Calculated properties

Crystal & System & Method & Remark & Result \\
\hline
unsupported (001) slab of rutile TiO$_2$ (space group P42/mnm) containing 10 cation layers & 2×2 supercell, 8 HF adsorbed on each surface per 84 Å² cell & LDA on r2SCAN+rVV10 geometries & not checked against measurements; sensitive to the arrangement of H & magnitude of the vacuum-level step across the film 0.03 eV \\
SiMe3Cl adsorbed on GaN(0001), with H on three in four of the top Ga atoms & associative (non-dissociative) adsorption at 0.95 nm⁻² & ωB97M-V//r2SCAN+rVV10 & not checked against measurements; the slab has an unscreened polarization field; at best metastable, as a reacted form is lower in r2SCAN+rVV10; a bond of the surface opens & adsorption energy E$_{ads}$ (negative = exothermic) -1.16 eV \\